Computed values

Within r2SCAN+U+rVV10, monoclinic Fe2OBr4 (space group C2/m) is found to have a volumetric mass density of 4.32 g/cm³ and a formation energy with respect to competing phases of 78 meV/atom.